Formula  Symmetry  System  Method  Result
trigonal Sn5S3Se7  P3m1, #156  ε_biax = -3% in the (0001) plane  rev-vdW-DF2  energy relative to the unstrained cell 18.42 meV/atom; mean in-plane stress, positive in tension -4.049 GPa
BaLaTi2O6  Fm-3m  +2.25% shear strain between [001] and [110]  PET-OMat-S (machine-learned potential)  energy relative to the unstrained cell 1.857 meV/atom; shear stress 2.054 GPa
monoclinic SnGeTe2  Cm, #8  ε_biax = +2.25% in the (001) plane  PBE  energy relative to the unstrained cell 4.538 meV/atom; mean in-plane stress, positive in tension 1.010 GPa
tetragonal Ba2TiSnO6  P4/mmm, #123  ε_biax = -1% in the (001) plane  PET-OMat-S (machine-learned potential)  energy relative to the unstrained cell 2.505 meV/atom; mean in-plane stress, positive in tension -2.952 GPa
orthorhombic PtAgCuAl  Pmmm, #47  +2.4% strain applied along the [001] axis  PET-OMat-S (machine-learned potential)  energy relative to the unstrained cell 2.781 meV/atom; uniaxial stress, positive in tension 2.487 GPa
cubic GeSi7  P-43m, #215  ε_biax = -2.25% in the (001) plane  PBEsol  energy relative to the unstrained cell 11.00 meV/atom; mean in-plane stress, positive in tension -3.960 GPa
orthorhombic tridymite (SiO2)  C2221  +1.6% uniaxial strain along [100]  r2SCAN  energy relative to the unstrained cell 0.646 meV/atom; uniaxial stress, positive in tension 0.864 GPa
paraelectric lithium tantalate  -  +1% strain applied along the [0001] axis  CHGNet 0.3.0 (machine-learned potential)  energy relative to the unstrained cell 0.533 meV/atom; uniaxial stress, positive in tension 1.587 GPa